First-principles data

Crystal, Space group, Case, Theory, Remark, Result
orthorhombic Zr2Sn, "Pnma, #62", -, r2SCAN+SOC, -, density of states within about 0.4 eV of the Fermi level 0.806 states/eV per atom
trigonal Mg3ScZn8, "P3m1, #156", "neutral antisite scandium on the magnesium sublattice (ScMg) (next to 1 Mg, 3 Sc and 12 Zn), 36-atom cell", HSE06, -, density of states within about 0.4 eV of the Fermi level 0.320 states/eV per atom
YbPd2Si, Pnma, -, PBEsol, -, density of states within about 0.4 eV of the Fermi level 3.715 states/eV per atom
1T-NbS2, "P-3m1, #164", "silicon incorporated on the sulfur sublattice (SiS), 1 in 18", r2SCAN+D3(BJ), -, density of states within about 0.4 eV of the Fermi level 0.487 states/eV per atom
monoclinic Li2ScMnS4, "P2/m, #10", "neutral interstitial copper (Cu_{i}), 32-atom cell", HSE06, -, density of states within about 0.4 eV of the Fermi level 0.149 states/eV per atom; spin polarisation near the Fermi level 99.70 %; net spin moment of the cell 17 μB; largest spin moment on one atom 4.333 μB
YSc2GaN, P4/mmm, "neutral Y-on-Sc antisite, 30-atom cell", HSE06, -, density of states within about 0.4 eV of the Fermi level 0.380 states/eV per atom
Ti2SbS, R3m, "Ge substituting for Sb, 1 in 16", PBEsol, -, density of states within about 0.4 eV of the Fermi level 0.646 states/eV per atom
tetragonal Zr4NiP, "P4/mcc, #124", "platinum incorporated on the nickel sublattice (PtNi), 25% Pt", HSEsol, -, density of states within about 0.4 eV of the Fermi level 0.635 states/eV per atom
monoclinic Cr3N2, "C2/m, #12", "phosphorus incorporated on the nitrogen sublattice (PN) (site 2 of 3), 1 in 18", r2SCAN+rVV10, "doubtful: the run may have ended in a false, metastable or unconverged electronic or spin state", density of states within about 0.4 eV of the Fermi level 0.667 states/eV per atom; spin polarisation near the Fermi level 18.30 %; net spin moment of the cell 34.36 μB
Hf6C5O, C2/m, -, PBEsol, -, density of states within about 0.4 eV of the Fermi level 0.196 states/eV per atom; shear modulus (Hill average) 192.0 GPa; Young's modulus (Hill average) 456.7 GPa; Poisson's ratio (Hill average) 0.190; longitudinal speed of sound in a polycrystal 6.192 km/s; transverse speed of sound in a polycrystal 3.832 km/s
tetragonal TiAu2, "I4/mmm, #139", "magnesium incorporated on the gold sublattice (MgAu), 1 in 18", PBEsol, -, density of states within about 0.4 eV of the Fermi level 0.780 states/eV per atom; spin polarisation near the Fermi level 22.95 %; net spin moment of the cell 3.56 μB; largest spin moment on one atom 0.359 μB
monoclinic Si5C, "P2/m, #10", "neutral interstitial helium (He_{i}), 24-atom cell", PBEsol, -, density of states within about 0.4 eV of the Fermi level 0.130 states/eV per atom
RuRh2Al3, P4/mmm, "neutral H interstitial, 24-atom cell", r²SCAN, -, density of states within about 0.4 eV of the Fermi level 0.214 states/eV per atom
Ta2MoRh9, P4/mmm, "neutral Mo-on-Ta antisite, 48-atom cell", r2SCAN+SOC, -, density of states within about 0.4 eV of the Fermi level 0.622 states/eV per atom
tetragonal V2CrMn, "P4/mmm, #123", "antimony incorporated on the chromium sublattice (Sb_{Cr}), 1 in 8", HSE06, -, density of states within about 0.4 eV of the Fermi level 0.439 states/eV per atom
hexagonal SrAu2Ga, "P63/mmc, #194", "cadmium incorporated on the gold sublattice (CdAu), 1 in 16", HSE06, -, density of states within about 0.4 eV of the Fermi level 0.397 states/eV per atom
NpH3, P-3m1, "Y substituting for Np, 1 in 12", PBEsol, -, density of states within about 0.4 eV of the Fermi level 1.013 states/eV per atom; spin polarisation near the Fermi level 9.08 %; net spin moment of the cell 3.892 μB; largest spin moment on one atom 2.758 μB
orthorhombic As4Se3O4, "Amm2, #38", -, PBEsol, -, density of states within about 0.4 eV of the Fermi level 0.102 states/eV per atom
orthorhombic Ca2Zn3, "Immm, #71", "aluminum incorporated on the zinc sublattice (AlZn) (site 1 of 2), 16.7% Al", PBEsol, -, density of states within about 0.4 eV of the Fermi level 0.508 states/eV per atom
LaRu2In2B, P4/mmm, "Ga substituting for B, 1 in 4", LDA, -, density of states within about 0.4 eV of the Fermi level 0.455 states/eV per atom
hexagonal Ag2In, "P-62m, #189", -, HISS, "doubtful: the k-mesh, or the interpolation on it, may be too coarse", density of states within about 0.4 eV of the Fermi level 0.255 states/eV per atom
tetragonal BaCaIr2N2, "P-4m2, #115", "sodium incorporated on the calcium sublattice (NaCa), 1 in 4", r2SCAN+D3(BJ)-ATM+SOC, doubtful, density of states within about 0.4 eV of the Fermi level 0.339 states/eV per atom
tetragonal ZrCoPt2, "P4/mmm, #123", "neutral vacant cobalt site (VCo), 32-atom cell", r2SCAN+rVV10, -, density of states within about 0.4 eV of the Fermi level 0.389 states/eV per atom; spin polarisation near the Fermi level -54.56 %; net spin moment of the cell 6.145 μB; largest spin moment on one atom 1.394 μB
monoclinic Cr3FeCo8, "Cm, #8", -, r²SCAN, "doubtful: a missing or small moment may come from starting with too little spin, or none", density of states within about 0.4 eV of the Fermi level 1.181 states/eV per atom
cubic Pa3P4, "I-43d, #220", -, r²SCAN, -, density of states within about 0.4 eV of the Fermi level 1.329 states/eV per atom
Ir7Ga, Fm-3m, "neutral Ga vacancy, 32-atom cell", HSE06, doubtful, density of states within about 0.4 eV of the Fermi level 0.539 states/eV per atom
tetragonal Sr5Ge2Si, "I4/mcm, #140", -, HSE06, -, density of states within about 0.4 eV of the Fermi level 0.343 states/eV per atom
tetragonal MoPd6Zn, "P4/mmm, #123", -, PBEsol, -, density of states within about 0.4 eV of the Fermi level 0.642 states/eV per atom
trigonal CaScCu2Ge2, "P-3m1, #164", "neutral antisite copper on the scandium sublattice (CuSc), 24-atom cell", PBEsol, -, density of states within about 0.4 eV of the Fermi level 0.399 states/eV per atom
monoclinic Nb2WMoS8, "Pm, #6", -, r2SCAN+D3(BJ), -, density of states within about 0.4 eV of the Fermi level 0.445 states/eV per atom
orthorhombic V13Mo3, "Amm2, #38", "neutral vacant molybdenum site (Va_{Mo}) (next to 3 Mo and 11 V), 32-atom cell", r2SCAN+rVV10, -, density of states within about 0.4 eV of the Fermi level 1.273 states/eV per atom
CsCl-type NiAl, -, "indium incorporated on the nickel sublattice (InNi), 1 in 16", HSE06, -, density of states within about 0.4 eV of the Fermi level 0.276 states/eV per atom